DFT results

Formula & Space group & System & Functional & Remark & net magnetic moment of the simulation cell (spin only) [Bohr magnetons] & Highest spin moment of any atom [Bohr magnetons] \\
\hline
SnSSe & P2/m, #10 & phosphorus substitutional on selenium, sublattice concentration 1/8 & PBE+D3(BJ) & doubtful: the moment doesn't fit the electron count, so bands are partly filled on this k-mesh & 0.541 & 0.127 \\
Zn$_{3}$MgO$_{4}$ & Amm2, #38 & manganese substitutional on zinc (site 1 of 2), sublattice concentration 1/12 & GGA-PBE & - & 5.001 & 4.333 \\